formula; space group; system; theory; density of states within about 0.2 eV of the Fermi level [states/eV per atom]
Th₂SbN₂; I4/mmm, no. 139; external pressure of 2 GPa; DFT (PBEsol); 0.246